formula & system & theory & remark & core-level Te 3d5/2 binding-energy shift (relative to Te bonded to 2 Si in gaseous Te(SiMe3)2) [eV] \\
\hline
α-cristobalite SiO2(101) with 4.9 single silanols per nm² & Te atom (in C5H14OSbSiTe; bonded to Si and Sb) of the adsorbed product of the step O-Sb(OEt)2* + Te(SiMe3)2 → O-Sb(OEt)(Te(SiMe3))* + SiMe3(OEt) (earlier: Sb(OEt)3 binds at O-H and loses OEt as EtOH), coverage 0.61 per nm² & PBEsol ΔSCF on r²SCAN+rVV10 geometries & not checked against measurements; the product may have lower forms; less sure, as electrons probably drifted into a level that the hole pulls down & 0.13 \\